- tetragonal Bi3SrBaSb3 (No. 115): DFT (PBEsol) (remark: doubtful: the cell and its end members may not have kept one structure) BaSrBi6–BaSrSb6 mixing energy (P4/mmm endmembers as reference) -0.074 meV atom⁻¹